Q: What does r2SCAN + spin-orbit coupling give for BaI2 (space group P-62m)?
A: The band gap E_g including spin-orbit coupling (r2SCAN) is 3.06 eV.

Task: estimate the r2SCAN + spin-orbit coupling result for C8H12O2 (space group P21/c).
Answer: band gap E_g including spin-orbit coupling (r2SCAN) 4.73 eV

Q: What does r2SCAN + spin-orbit coupling give for AgAsO2 (space group C2)?
A: The band gap E_g including spin-orbit coupling (r2SCAN) is 2.73 eV.

Task: estimate the r2SCAN + spin-orbit coupling result for C17H20N2O (space group P1).
Answer: band gap E_g including spin-orbit coupling (r2SCAN) 3.65 eV

Q: What does r2SCAN + spin-orbit coupling give for KNi2S3 (space group R-3m, #166)?
A: The band gap E_g including spin-orbit coupling (r2SCAN) is 0.72 eV.

Task: estimate the r2SCAN + spin-orbit coupling result for Cs4CaHg3F12 (space group Im-3m, #229).
Answer: band gap E_g including spin-orbit coupling (r2SCAN) 1.92 eV

Task: estimate the r2SCAN + spin-orbit coupling result for Rb4Be3O5 (space group C2/c).
Answer: band gap E_g including spin-orbit coupling (r2SCAN) 3.71 eV

Task: estimate the r2SCAN + spin-orbit coupling result for Na2CeS3 (space group C2/m, #12).
Answer: band gap E_g including spin-orbit coupling (r2SCAN) 1.44 eV

Task: estimate the r2SCAN + spin-orbit coupling result for Ba8Ga10O5(BO3)12 (space group P-1).
Answer: band gap E_g including spin-orbit coupling (r2SCAN) 4.34 eV

Task: estimate the r2SCAN + spin-orbit coupling result for C10H13N3O6 (space group P1).
Answer: band gap E_g including spin-orbit coupling (r2SCAN) 2.80 eV

Q: What does r2SCAN + spin-orbit coupling give for RaLuSi4N7 (space group P6_3mc, #186)?
A: The band gap E_g including spin-orbit coupling (r2SCAN) is 3.53 eV.

Q: What does r2SCAN + spin-orbit coupling give for K2ZrH6 (space group Ama2, #40)?
A: The band gap E_g including spin-orbit coupling (r2SCAN) is 3.61 eV.

Q: What does r2SCAN + spin-orbit coupling give for NaInGeS3 (space group P2_1/m, #11)?
A: The band gap E_g including spin-orbit coupling (r2SCAN) is 1.33 eV.

Q: What does r2SCAN + spin-orbit coupling give for ordered Ge0.125Si0.875 (space group P-43m, #215)?
A: The band gap E_g including spin-orbit coupling (r2SCAN) is 0.57 eV.

Q: What does r2SCAN + spin-orbit coupling give for RhAsS (space group Pca2_1, #29)?
A: The band gap E_g including spin-orbit coupling (r2SCAN) is 1.34 eV.
Experimentally, RhAsS (phase not stated) has a band gap of 1.2 eV.

Q: What does r2SCAN + spin-orbit coupling give for NaBaBO3 (space group C2/m, #12)?
A: The band gap E_g including spin-orbit coupling (r2SCAN) is 4.48 eV.

Q: What does r2SCAN + spin-orbit coupling give for C10H10CrO5S (space group P-1)?
A: The band gap E_g including spin-orbit coupling (r2SCAN) is 2.39 eV.

Q: What does r2SCAN + spin-orbit coupling give for Ca3Ta4O12F2 (space group R-3m, #166)?
A: The band gap E_g including spin-orbit coupling (r2SCAN) is 3.92 eV.

Q: What does r2SCAN + spin-orbit coupling give for RhAsP (space group P2_1/c, #14)?
A: The band gap E_g including spin-orbit coupling (r2SCAN) is 0.60 eV.

Task: estimate the r2SCAN + spin-orbit coupling result for Rb2Te3 (space group Pnma).
Answer: band gap E_g including spin-orbit coupling (r2SCAN) 0.93 eV

Task: estimate the r2SCAN + spin-orbit coupling result for C8H7N3O3S (space group P-1, #2).
Answer: band gap E_g including spin-orbit coupling (r2SCAN) 2.31 eV

Task: estimate the r2SCAN + spin-orbit coupling result for FrH2Cl (space group Pmmn).
Answer: band gap E_g including spin-orbit coupling (r2SCAN) 5.48 eV

Task: estimate the r2SCAN + spin-orbit coupling result for MgAlO(PO4) (space group P2_1/c, #14).
Answer: band gap E_g including spin-orbit coupling (r2SCAN) 5.82 eV

Task: estimate the r2SCAN + spin-orbit coupling result for Rb2PtS2 (space group Cmc2_1, #36).
Answer: band gap E_g including spin-orbit coupling (r2SCAN) 1.49 eV